1. Y2NbO4N (Pnma): DFT-HSE06 computed band gap 3.90 eV
2. LiSrBi₂Br (I4/mmm): DFT-r2SCAN computed band gap 0.00 eV